Calculated properties

adsorbed Sb monomer on clean TaN(100) (cubic, distorted) by rev-vdW-DF2 (remark: a soft, vacancy-free slab, unlike the real crystal) -> shortest distance to an Ta atom at the transition state of the lowest-barrier hop 2.89 Å, transition-state height above the clean surface's topmost atom, for the lowest-barrier hop 2.09 Å, Bader partial charge at the lowest-barrier hop's transition state -0.41 e, adatom spin moment magnitude (Hirshfeld) at the lowest-barrier hopping saddle point 0.00 Bohr magnetons
sandwich of non-crystalline SiO2 between TiN(001) slabs (oxygen content raised by 1.7 atoms per nm²), Ti atom (bonded to 4 N at 2.08 to 2.12 Å; 2.1 Å from the defect's centre; 2.1 Å into the electrode from the electrode's other outer plane) at an N vacancy (4.2 Å into the electrode from the electrode's outer plane) in a stack by LAK ΔSCF on r2SCAN geometries (remark: atoms' shifts narrowly missed their lab check; one small model of the interface) -> XPS binding-energy shift of Ti 2p from the same atom's defect-free value -0.42 eV
a-InGaZnO (In:Ga:Zn = 1:1:2), Zn atom (bonded to 4 O; 3.72 Å from the defect) at an O vacancy holding one H (charge -1; as H on metal; the missing O was bonded to 2 In and 2 Zn; nearest metals Zn at 1.9 Å, In at 2.1 Å, Zn at 2.7 Å, In at 3.0 Å and Ga at 3.2 Å) by HSE06 on r2SCAN geometries (remark: such values missed their lab check; a learned potential made the glass; metals trap two of the electrons, and in HSE06 such forms are almost never as stable as charge +1) -> ⁶⁷Zn quadrupole coupling constant (C_Q) -21.3 MHz
gaseous MoH(OSi(CH3)(OSiH3)2)(CO)5 by ωB97X-D3(BJ) -> electric dipole moment 1.63 D
reaction Zr(CH3)2Cp2(g) + 2 SiH3CH3(g) → ZrSi2(s) + CpH(g) + 9/2 C2H4(g) + 2 H2(g) by r2SCAN+rVV10//rev-vdW-DF2 (remark: this method missed its lab check, putting depositions too far uphill) -> electronic energy change of the reaction, ΔE 3.46 eV, Gibbs free energy change at 200 °C for gaseous reactants and products each at 1 bar 0.49 eV, Gibbs free energy change at 300 °C for gaseous reactants and products each at 1 bar -0.11 eV, Gibbs free energy change at 400 °C for gaseous reactants and products each at 1 bar -0.70 eV
a-InGaZnO (In:Ga:Zn = 3:1:1), Zn atom (bonded to 4 O; 3.86 Å from the defect) at an O vacancy holding one H (charge +1; as H on metal; the missing O was bonded to 2 In and 2 Zn; nearest metals Zn at 1.9 Å, Zn at 1.9 Å, In at 2.1 Å, In at 2.5 Å and Zn at 3.7 Å) by LAK on r2SCAN geometries (remark: such values missed their lab check; a learned potential made the glass) -> ⁶⁷Zn quadrupole coupling constant (C_Q) 20.5 MHz
fluorinated (001) surface of monoclinic HfO2 with a bridging F coverage of 7.6 nm⁻², Cl atom (bonded to Cl, and to Hf of the surface) of intact adsorbed Cl2, coverage = 0.95/nm2 by r2SCAN+rVV10 (remark: one of several forms of this termination; the surface is metastable, as it has a lower form) -> r(Cl-Cl) 2.02 Å, d(Cl–Hf_surf) 2.74 Å, height relative to the topmost heavy atom of the surface before adsorption 1.5 Å
a single Mn adatom on Ru(0001) under 3% of biaxial tension by r2SCAN+rVV10 (remark: the program warned about an electronic state) -> shortest distance to an Ru atom at the transition state of the lowest-barrier hop 2.49 Å, transition-state height above the clean surface's topmost atom, for the lowest-barrier hop 1.97 Å, Bader partial charge at the lowest-barrier hop's transition state 0.57 e, adatom spin moment magnitude (Hirshfeld) at the lowest-barrier hopping saddle point 4.56 Bohr magnetons
amorphous In-Ga oxide (In:Ga = 1:1), O atom (bonded to 3 Ga; 2.98 Å from the defect) at interstitial H (charge +1; as a hydroxyl; nearest metals Ga at 2.5 Å, In at 2.6 Å, Ga at 2.6 Å, Ga at 2.7 Å and In at 2.8 Å) by LAK on r2SCAN geometries (remark: such values missed their lab check; a learned potential made the glass; includes a lasting rearrangement of the glass) -> ¹⁷O quadrupole coupling constant (C_Q) 5.01 MHz
rock salt GaN with Mg on 18.8% of the cation sites and compensating vacancies on 6.25% of the N sites, stress-free, one quasi-random Ga39Mg9N45 cell by LDA (remark: the same calculation in HSE06 missed its lab check) -> theoretical Eg (counting any defect levels) 1.2 eV
clean Si0.5Ge0.5(100)-p(2×2) with buckled dimers, surface Ge atom (bonded to 3 Si, and to Hf of the adsorbate; 0.2 Å below the adsorbate-free surface's top heavy atom) beside reacted HfCp(NMe2)3 (split into C9H17HfN2 (on Ge) and C2H6N (on Si)), coverage = 0.82/nm2 by r2SCAN+rVV10 (remark: one random arrangement of the alloy; other products may be lower) -> minimum Ge–Si bond length 2.44 Å, maximum Ge–Si bond length 2.52 Å, Ge–Hf(ads) bond length 2.78 Å
amorphous In-Ga-O with In:Ga = 1:2, O atom (bonded to 1 In and 2 Ga; 3.03 Å from the defect) at an O vacancy with one H 3.4 Å away (charge +1; as H on metal; the missing O was bonded to 1 In and 3 Ga; the metals nearest to the vacant site are Ga at 1.8 Å, Ga at 2.0 Å, Ga at 2.2 Å, In at 2.7 Å and Ga at 3.3 Å) by r²SCAN (remark: such values missed their lab check; a learned potential made the glass) -> ¹⁷O quadrupole coupling constant (C_Q) 5.23 MHz, asymmetry parameter η of the electric field gradient tensor 0.28
gaseous TiCl4(AsH3), name: (arsine)tetrachlorotitanium by binary-encounter-Bethe (BEB) theory on G0W0 levels//ωB97X-D3(BJ) (remark: not checked against measurements) -> Maxwellian-averaged ionization rate coefficient at an electron temperature of 2 eV 4.7e-16 m³/s, Maxwellian-averaged ionization rate coefficient at an electron temperature of 3 eV 4.5e-15 m³/s, Maxwellian-averaged ionization rate coefficient at an electron temperature of 5 eV 3.1e-14 m³/s, Maxwellian-averaged ionization rate coefficient at an electron temperature of 10 eV 1.6e-13 m³/s
amorphous Ga-Zn-O with Ga:Zn = 2:1, O atom (of those within 4 Å) whose 1s level changes most at an O vacancy (charge +2) by r2SCAN with a full core hole (remark: such values missed their lab check; a learned potential made the glass; some sites include a lasting rearrangement of the glass) -> O K-edge NEXAFS centroid variability between sites (1 SD, n = 34) 0.21 eV, O K-edge XAS centroid (528–548 eV, 1 eV broadening, calibrated to the measured ZnO peak), averaged over the 14 sites bonded to 2 Ga and 1 Zn 538.67 eV, O K-edge XAS centroid (528–548 eV, 1 eV broadening, calibrated to the measured ZnO peak), averaged over the 3 sites bonded to 2 Ga and 2 Zn 538.67 eV, centroid of the O K-edge X-ray absorption spectrum between 528 and 548 eV, broadened by 1 eV, aligned to the experimental peak of ZnO and averaged over the 9 sites where O is coordinated by 3 Ga 538.78 eV, O K-edge XAS centroid (528–548 eV, 1 eV broadening, calibrated to the measured ZnO peak), averaged over the 3 sites bonded to 3 Ga and 1 Zn 538.83 eV, O K-edge XAS centroid (528–548 eV, 1 eV broadening, calibrated to the measured ZnO peak), averaged over the 3 sites bonded to 1 Ga and 3 Zn 538.45 eV
adsorbate-free NiAl(110), ordered monolayer of the alkyne C8H6 (R-C≡CH → RCC* + ½ H2, R = phenyl) by BEEF-vdW on rev-vdW-DF2 geometries (remark: not checked against measurements; a small difference, which magnifies errors) -> reaction energy per additional molecule as coverage goes from 3.46 to 4.33 nm⁻² (negative if favourable) -0.6 eV
Al-site Ga near the a-Al2O3/a-InGaZnO4 interface, 1.3 Å into the amorphous Al2O3 from interface 2, at a site bonded to 4 O, Fermi level at the VBM of amorphous InGaZnO4, against α-Ga and fcc Al by HSE06 (remark: one site in one model; a hybrid's energy for a metal is a doubtful reference; not checked against measurements) -> defect formation energy in charge state 0 2.95 eV